Simulation summary

crystal & system & functional & remark & result \\
\hline
bare α-Al2O3(0001) & surface O atom (bonded to 3 Al, and to Zn of the adsorbate; 0.2 Å below the adsorbate-free surface's top heavy atom; one of 3 alike) beside reacted ZnEt2 (split into C2H5Zn (on O) and C2H5 (on Al)), coverage 0.73 per nm² & PBEsol ΔSCF on r2SCAN+rVV10 geometries & its lab check passed, but had no case like this; other products may be lower & oxygen 1s ionisation energy referred to the adsorbate-free surface's vacuum level after calibration against a single measured line 535.82 eV; O 1s binding energy shift relative to the substrate peak 0.36 eV \\
TiN(001)/m-HfO$_{2}$(010)/TiN(001) stack & O atom (bonded to 1 Hf at 1.93 Å, 1 Ti at 2.00 Å and 1 La at 2.18 Å; bonded to the added La; 1.9 Å into the monoclinic HfO2(010) from the electrode's outer plane) at La on Hf's site (2.8 Å into the monoclinic HfO2(010) from the electrode's outer plane) in a stack & PBEsol ΔSCF on r2SCAN geometries & atoms' shifts narrowly missed their lab check; one small model of the interface; the stack has a lower, rebuilt form; the oxide's binding energies are probably too high & binding energy of the oxygen 1s core level from the Fermi energy, calibrated using one experimental line 530.38 eV \\
amorphous SiO$_{2}$ bearing 4.1 silicon-bound CH$_{3}$ groups per square nanometer & O atom (in C3H6O2; bonded to C, and to Si of the surface) of reacted EtCOOH (turned into C4H9O2 (with CH3 from the slab, on Si)), at a coverage of 0.69/nm² & PBEsol ΔSCF on r2SCAN+rVV10 geometries & its lab check passed, but had no case like this; one small patch, and a learned potential made the glass; other products may be lower & oxygen 1s ionisation energy referred to the adsorbate-free surface's vacuum level after calibration against a single measured line 537.05 eV; O 1s binding energy shift relative to the substrate peak -0.25 eV \\
bare CoSi2(111), ending in a Si-Co-Si trilayer & O atom (bonded to 2 Si of the surface) of adsorbed atomic O, coverage 0.91 per nm² & RPBE ΔSCF on r2SCAN+rVV10 geometries & its lab check passed, but had no case like this; a bond of the surface opens & binding energy E$_{b}$ of the oxygen 1s level with respect to the Fermi energy after calibration to one experimental line 530.28 eV \\